First-principles data

Calculations on a surface Zr atom (bonded to 6 O, and to O of the adsorbate; 1.2 Å below the adsorbate-free surface's top heavy atom) beside reacted H2O (split into OH (on Zr) and H (on O)) on ZrO₂(1̄11) (monoclinic, clean surface) (surface coverage 0.75 nm⁻²) with PBEsol ΔSCF on r²SCAN+rVV10 geometries (remark: its lab check passed, but had no case like this; its calibration, in a metal, may not carry over; other products may be lower; less sure for a transition metal in a compound) yield a core-level Zr 3d5/2 binding energy (from the vacuum level of the adsorbate-free surface, calibrated to one measured line) of 186.27 eV.
With r²SCAN ΔSCF on r²SCAN+rVV10 geometries, we obtain for a Zr atom (bonded to 4 Cl, and to 2 O of the surface) of intact adsorbed ZrCl4 on Si(100)-(2×1), with one OH and one H on each dimer, and every OH on the same side of the row (coverage 0.85 per nm²) (remark: its lab check passed, but had no case like this; its calibration, in a metal, may not carry over; less sure, as electrons probably drifted into a level that the hole pulls down; less sure for a transition metal in a compound) a core-level Zr 3d5/2 binding energy (from the vacuum level of the adsorbate-free surface, calibrated to one measured line) of 186.66 eV.
Calculations on a Zr atom (in C7H11NZr; bonded to N and 5 C, and to 2 O of the surface) of the adsorbed product of the step O-H* + O-Zr(C5H5)(NMe2)2* → (O)2Zr(C5H5)(NMe2)* + HNMe2 (earlier: ZrCp(NMe2)3 binds at O-H and loses NMe2 as HNMe2) on am-SiO₂ with a surface OH concentration of 4.1 per nm² (surface coverage 0.69 nm⁻²) with HSE06 ΔSCF on r²SCAN+rVV10 geometries (remark: its lab check passed, but had no case like this; one small patch, and a learned potential made the glass; the surface is metastable, as it has a lower form; its calibration, in a metal, may not carry over; the product may have lower forms; less sure for a transition metal in a compound) yield a core-level Zr 3d5/2 binding energy (from the vacuum level of the adsorbate-free surface, calibrated to one measured line) of 187.51 eV.
With PBEsol ΔSCF on r²SCAN+rVV10 geometries, we obtain for a Zr atom (bonded to 4 Br, and to 3 Cu of the surface) of intact adsorbed ZrBr4 on clean Cu(111) surface (surface coverage 1.14 nm⁻²) (remark: its lab check passed, but had no case like this; its calibration, in a metal, may not carry over; less sure for a transition metal in a compound) a core-level Zr 3d5/2 binding energy (from the Fermi level, calibrated to one measured line) of 180.27 eV.